First-principles data

According to PBEsol ΔSCF on r2SCAN+rVV10 geometries, a Hf atom (in HfI3; bonded to 3 I, and to 3 F of the surface) of reacted HfI4 (split into HfI3 (on F) and I (on Hf)) on fluorinated monoclinic HfO2(-111), with 18.3 F per nm² (coverage 0.76 per nm²) (remark: its lab check passed, but had no case like this; the surface is metastable, as it has a lower form; its calibration, in a metal, may not carry over; other products may be lower; less sure for a transition metal in a compound) has a Hf 4f7/2 BE (vs. E_vac of the adsorbate-free surface, one-point calibration to experiment) of 22.68 eV.